Calculated properties

Q: What does DFT-r2SCAN give for Ba1 H1 Se2 Y1 (space group P4/mmm) (on the lattice of BaYSe2F)?
A: The bulk elastic modulus is 47 GPa.

Task: estimate the PET-OMat-S (machine-learned potential) result for Pb2 Sr1 Te3 (space group Immm) (on the lattice of SrSn2Te3).
Answer: bulk elastic modulus 45 GPa

Q: What does SevenNet-0 (machine-learned potential) give for Cu1 Fe3 Pt12 (space group P4/mmm) (remark: not the ground state)?
A: The bulk elastic modulus is 241 GPa.

Task: estimate the PET-OMat-S (machine-learned potential) result for Au1 La1 (space group R$\bar{3}$m) (remark: doubtful: it relaxed to a cell whose proportions differ from the given one's by over 8%).
Answer: bulk elastic modulus 57 GPa